DFT results

| Formula | System | Theory | Remark | Jump distance [Å] | Maximum displacement of any glass atom between the initial and final states of the hop [Å] | Single-jump Ea from the less stable side (coarser settings) [eV] | Activation energy for that single hop out of the deeper well (coarser computational settings) [eV] |
|---|---|---|---|---|---|---|---|
| amorphous SiO2 of low density | one Ar atom, at one cell's bottleneck, in a ring of 8 Si and 8 O atoms, centred 2.36 Å from the nearest atom of the undisturbed glass, closest contact Ar to O 2.73 Å | r2SCAN+rVV10 | the glass is a bond-switching model | 5.2 | 0.4 | 0.52 | 0.87 |
| hydrogenated amorphous silicon carbonitride (SiCN:H) with 39% H (modelled as Si36N22C28H54) | one N2 molecule, at one cell's bottleneck, centred 1.78 Å from the nearest atom of the undisturbed glass, closest contact N to H 2.41 Å | r2SCAN+rVV10 | the glass is a bond-switching model; the top is approximate, as no saddle converged | 7.7 | 0.1 | 0.36 | 0.38 |
| amorphous-phase Nb2O5 | one Ar atom, at the migration bottleneck of one glass model, inside a ring with 6 Nb and 6 O members, centred 1.82 Å from the nearest atom before gas insertion, tightest contact 2.63 Å from guest Ar to host O | r2SCAN+rVV10 | a learned potential made the glass; bonds of the glass change; the top is approximate, as no saddle converged | 5.3 | 0.5 | 1.47 | 1.72 |
| amorphous-phase Si4O5N2 | one H2O molecule, at one cell's bottleneck, in a ring of 9 Si, 2 N and 7 O atoms, centred 2.12 Å from the nearest atom of the undisturbed glass, closest contact O to Si 2.03 Å | r2SCAN+rVV10 | a learned potential made the glass; for the intact gas, which may also react with the glass; a lower path may be missing; the top is approximate, as no saddle converged | 3.1 | 0.2 | 0.35 | 0.41 |
| amorphous Al2O3 | one He atom, at one cell's bottleneck, in a ring of 5 Al and 5 O atoms, centred 1.76 Å from the nearest atom of the undisturbed glass, closest contact He to Al 1.86 Å | r2SCAN+rVV10 | a learned potential made the glass | 3.7 | 0.3 | 0.34 | 1.28 |
| glassy phosphosilicate network of composition Si32P4O74 with 0.125 P atoms per Si | one NH3 molecule, at the migration bottleneck of one glass model, inside a ring with 8 Si and 8 O members, centred 1.89 Å from the nearest atom before gas insertion, tightest contact 1.95 Å from guest H to host O | r2SCAN+rVV10 | the glass is a bond-switching model; a lower path may be missing | 2.3 | 1.1 | 0.40 | 1.30 |
| organosilicate glass (SiCOH) with one methyl group to each Si (modelled as Si22C22O33H66) | one Ne atom, at one cell's bottleneck, centred 1.87 Å from the nearest atom of the undisturbed glass, closest contact Ne to H 2.29 Å | r2SCAN+rVV10 | the glass is a bond-switching model; the gas only turns or shifts at the saddle | 0.6 | 1.0 | 0.00 | 0.02 |
| hydrogenated amorphous silicon nitride (a-SiN:H, 20 at.% H, Si44N62H26 supercell) | one Kr atom, bottleneck in one glass cell, ring composition 7 Si + 7 N, center-to-nearest-atom distance 1.42 Å in the unperturbed host, shortest contact r(Kr···H) = 2.19 Å | r2SCAN+rVV10 | the glass is a bond-switching model; bonds of the glass change | 3.9 | 2.9 | 0.30 | 3.91 |
| a-BN (sp²) | one Xe atom, at the migration bottleneck of one glass model, inside a ring with 7 B and 7 N members, centred 0.94 Å from the nearest atom before gas insertion, tightest contact 2.58 Å from guest Xe to host N | r2SCAN+rVV10 | the glass is a bond-switching model; bonds of the glass change | 7.0 | 0.3 | 3.62 | 5.22 |
| OSG (SiCOH) with a Si-CH2-Si to Si-O-Si ratio of 1:3 (Si32C16O48H32 cell) | one Kr atom, bottleneck ring of one model cell (12 Si, 3 C, 9 O), center-to-nearest-atom distance 1.58 Å in the undisturbed glass, minimum contact distance 2.45 Å (Kr···H) | r2SCAN+rVV10 | the glass is a bond-switching model | 8.5 | 0.9 | 0.61 | 0.79 |
| hydrogenated amorphous carbon (a-C:H) with 36% H (modelled as C96H54) | one CH4 molecule, at one cell's bottleneck, in a ring of 17 C atoms, centred 1.57 Å from the nearest atom of the undisturbed glass, closest contact H to H 1.51 Å | r2SCAN+rVV10 | the glass is a bond-switching model; a lower path may be missing | 5.2 | 1.1 | 1.76 | 2.17 |
| porous carbon-doped oxide (SiCOH) with a methyl-to-silicon ratio of 2:3 (Si27C18O45H54 supercell) | one triplet O2 molecule, at one supercell's bottleneck, with a closest O–H contact of 2.92 Å and its centre 2.96 Å from the nearest atom of the empty host | r2SCAN+rVV10 | the glass is a bond-switching model; the search can miss sites where the gas takes an electron or reacts; a lower path may be missing; the top is approximate, as no saddle converged | 1.8 | 0.1 | 0.00 | 0.01 |